Calculated properties

With optB88-vdW, we obtain for α-Ti in P63/mmc a density of states N(E) averaged over approximately E_F ± 0.2 eV of 1.178 states/eV per atom and a mean Fermi velocity ⟨v_F⟩ of 2.620 10⁵ m/s. With DFT-r2SCAN, we obtain for TaRuNiCu in Pmmm (on the lattice of TaRuPtCu) a density of states N(E) averaged over approximately E_F ± 0.2 eV of 0.242 states/eV per atom, a max. atomic spin moment m_s of 0.000 μ_B, a free-carrier plasma energy averaged over all directions of 2.620 eV and a (ρλ)_avg over directions of 37.24 10⁻¹⁶ Ω m². With DFT-PBEsol, we obtain for Ti7InN2 in Fm-3m an enthalpy of formation of -0.91 eV/atom. Calculations on Ag3SO4F in P-43m (under uniaxial strain of -2% in the [110] direction) with DFT-HSE06 yield a density of 5.644 g cm⁻³, a mean distance to the closest neighbouring atom of 1.931 Å, a smallest first-neighbour distance of oxygen of 1.477 Å, a longest O–neighbour distance in the first coordination sphere of 1.480 Å and a mean strain normal to the load axis of 0.940 %. Calculations on TiHfN2 in R-3m with SCAN+rVV10 yield a volume per atom of 10.5 Å³/atom. Calculations on Mn4Fe2GeSi in P-4m2 (at 16 GPa) with DFT-r2SCAN (remark: doubtful) yield a volume per atom of 10.7 Å³/atom. With MS1, we obtain for NbNi2 in Immm (+3.6% biaxial strain in the (001) plane) a density of states N(E) averaged over approximately E_F ± 0.2 eV of 0.697 states/eV per atom, a mean Fermi velocity ⟨v_F⟩ of 3.587 10⁵ m/s, an E(ε) − E(0) of 34.48 meV atom⁻¹ and an average of the two in-plane principal stresses (tension taken as positive) of 11.71 GPa. With PET-MAD-S 1.6 (machine-learned potential), we obtain for Cu2Al2STe3 in C2 a volume per atom of 24.8 Å³/atom. With DFT-r2SCAN, we obtain for Ag2MgGeSe2Te2 in C2 an electron band mass of 0.10 m_0. Calculations on Ba2AuO2Cl in R-3m with DFT-r2SCAN yield a lowest zone-center optical phonon frequency (negative if imaginary) of 43.59 cm⁻¹, a direction-averaged optical dielectric constant of 3.480, a static refractive index n(0) averaged over directions of 1.865 and a birefringence n_∥ − n_⊥ relative to the optic axis of -0.014. Calculations on hexagonal perovskite BaNiO3 with r²SCAN50 yield a calculated E_g of 6.16 eV. With DFT-r2SCAN, we obtain for NbIrSn in F-43m (under biaxial strain of -1.6% in the (001) plane) a volume per atom of 19.6 Å³/atom. Calculations on YTiAu2Ge2 in P3m1 with DFT-PBEsol yield an enthalpy of formation of -0.61 eV/atom. With r²SCAN+D3(BJ), we obtain for InAlO3 in C2/m (remark: without LO-TO splitting) an ω_max(Γ) of 791 cm⁻¹. Calculations on Cu6SnWSeS7 in R3m with r²SCAN+SOC yield a volume per atom of 20.2 Å³/atom. With DFT-PBEsol, we obtain for Zr4GaO2S in P-6m2 a lowest zone-center optical phonon frequency (negative if imaginary) of 82.86 cm⁻¹.